Computed values

compound  symmetry  system  functional  remark  result
zinc-blende gallium monoarsenide  -  complex formed by the H interstitial and N at the As position, net spin 1 μB at charge 0 and 0 μB at charge -1, in a metastable form at charge -1  DD-r2SCAN  one charge would lose its carrier to a band  generalized coordinate change ΔQ, charge states 0/-1 3.11 amu^½ Å; largest atomic displacement between the 0 and -1 charge states 0.31 Å
α-Al2O3  R-3c  interstitial Ag, net spin 0 μB at charge +1 and 1 μB at charge 0  r²SCAN  the same atoms are lower as another defect; one charge is never the lowest (negative U)  generalized coordinate change ΔQ, charge states +1/0 3.96 amu^½ Å; largest atomic displacement between the +1 and 0 charge states 0.30 Å